compound; case; functional; remark; net atomic charge on the attacked P (Bader) [e]; leaving O Bader charge [e]; atoms-in-molecules (AIM) net charge of the molecule's sulfur [e]; transferred-H Bader charge [e]
Si28B6P4O75 glass (a borophosphosilicate with Si, B and P in the atomic proportions 14:3:2); reaction P-O + H2S → P-SH + H-O of one molecule with one P-O bond, one 1.58 Å bond selected for a low-lying TS, attacked P [4 O], leaving O [1 P, 1 Si], angle 131° to the bond, product; r²SCAN+rVV10; the glass is a bond-switching model; 3.35; -1.51; -0.40; 0.69